First-principles data

With r²SCAN+rVV10, we obtain for PdAu2F6 (space group P-1) an average electron effective mass of 1.70 m_e.